{"formula": "gas-phase reaction Ir(CH3O)F5 + CH3OH → Ir(CH3O)2F4 + HF", "xc": "PBE0-D3(BJ) on a saddle from the learned potential OrbMol-v2", "remark": "not checked against measurements; DFT didn't confirm this saddle; strong spin-orbit coupling is left out", "transition-state electronic energy relative to the separated reactants (quartet path, step 1 of 2) [kJ/mol]": -1.2}
{"formula": "the gas-phase protolysis PtF6 + CH3CH(CH3)OH → Pt(CH3CH(CH3)O)F5 + HF", "xc": "ωB97M-V on a saddle from the learned potential OrbMol-v2", "remark": "not checked against measurements; DFT didn't confirm this saddle; strong spin-orbit coupling is left out", "transition-state electronic energy relative to the separated reactants (triplet path, step 1 of 2) [kJ/mol]": -54.5}
{"formula": "gas-phase oxidative addition Ru(Me-amd)2(CO) + CH4 → RuH(Me-amd)2(CH3)(CO)", "case": "Me-amd: N,N'-dimethylacetamidinate", "xc": "r2SCAN-D4 on a saddle from the learned potential OrbMol-v2", "remark": "not checked against measurements; DFT didn't confirm this saddle", "transition-state electronic energy relative to the separated reactants (singlet path, step 1 of 2) [kJ/mol]": 22.7}
{"formula": "the gas-phase insertion B(CH3)3 + SiF2 → CH3B(CH3)SiF2CH3", "xc": "PW6B95-D3(BJ) on a saddle from the learned potential OrbMol-v2", "remark": "not checked against measurements; DFT didn't confirm this saddle", "transition-state electronic energy relative to the separated reactants (singlet path) [kJ/mol]": -15.9}